Simulation summary

compound, system, method, remark, minimum nonbonded B(ads)···H(surf) distance [Å], "largest B-H bond length change, adsorbed minus free molecule [Å]"
B2H6 adsorbed on the amorphous InGaZnO4 surface carrying 6.9 OH per square nanometre, "coverage 0.86 per nm², intact", r2SCAN+rVV10, "one small patch, and a learned potential made the glass; the surface is metastable, as it has a lower form; at best metastable, as a reacted form is lower in r2SCAN+rVV10", 2.36, 0.005